Simulation summary

NaNbO<sub>3</sub>/PbHfO<sub>3</sub> interface, strained to KNbO<sub>3</sub> (001); a dielectric-dependent hybrid + SOC (remark: this method failed a lab check: barrier for electrons); electron barrier from the first layer into the second: 0.510 eV